compound, symmetry, theory, result
La3CAs, Pnma, r2SCAN, ΔE_f -0.83 eV per atom
CdZn3Sn4N8, No. 115, r2SCAN+rVV10, D_calc 6.71 g/cm³; energy relative to competing phases 47 meV atom⁻¹; cohesive energy E_c 3.71 eV per atom